DFT results

According to rSCAN, hexagonal ScIn2P2Bi [P-6m2] has a density of states within about 0.2 eV of the Fermi level of 0.558 states/eV per atom.

According to PBE, orthorhombic CoIrRuW [Pmmm] (uniaxial [100] strain of +0.75%) has a density of states within about 0.2 eV of the Fermi level of 0.520 states/eV per atom and a mean Fermi velocity of 4.739 10⁵ m/s.

According to PBEsol+SOC, MnP-type nickel germanide (under an applied pressure of 9 GPa) has a density of states within about 0.2 eV of the Fermi level of 0.264 states/eV per atom.

According to TPSS, Ga2SeTe2 [R-3m] has a density of states within about 0.2 eV of the Fermi level of 0.396 states/eV per atom.

At the r²SCAN level, cubic SnAuZnLi [F-43m] (under an applied pressure of 6 GPa) shows a density of states within about 0.2 eV of the Fermi level of 0.195 states/eV per atom and a mean Fermi velocity of 11.38 10⁵ m/s.

According to PBEsol, B2 PdMg (uniaxial [001] strain of +3%) has a density of states within about 0.2 eV of the Fermi level of 0.391 states/eV per atom, a mean Fermi velocity of 6.313 10⁵ m/s and a uniaxial stress, positive in tension of -1.477 GPa.

At the AM05 level, cubic AuLu [Pm-3m] (cell parameters taken from MgAu) shows a density of states within about 0.2 eV of the Fermi level of 0.517 states/eV per atom and a mean Fermi velocity of 7.160 10⁵ m/s.

At the PBE+D3(BJ) level, GaAlB2N4 [P3m1] shows a density of states within about 0.2 eV of the Fermi level of 0.351 states/eV per atom.

At the revTPSS level, Ba2TiNbO6 [P4/mmm] shows a density of states within about 0.2 eV of the Fermi level of 0.202 states/eV per atom.

At the PBEsol level, orthorhombic Pd5CuP2As2 [Fmm2] ((010) plane strained biaxially by +1.2%) shows a density of states within about 0.2 eV of the Fermi level of 0.626 states/eV per atom, an energy relative to the unstrained cell of 2.003 meV/atom and a mean in-plane stress, positive in tension of 1.391 GPa.

According to LDA, trigonal Pt2Pd3Ge2Sn3 [P3m1] (under an applied pressure of 6 GPa) has a density of states within about 0.2 eV of the Fermi level of 0.434 states/eV per atom.

According to PBEsol, CoAu2Cu [C2/m] (+2% biaxial strain in the (100) plane, other dimensions held) has a density of states within about 0.2 eV of the Fermi level of 1.048 states/eV per atom, a mean Fermi velocity of 2.572 10⁵ m/s, a spin polarisation near the Fermi level of -73.16 %, a largest spin moment on one atom of 1.749 μB, an energy relative to the unstrained cell of 12.65 meV/atom and a mean in-plane stress, positive in tension of 6.849 GPa.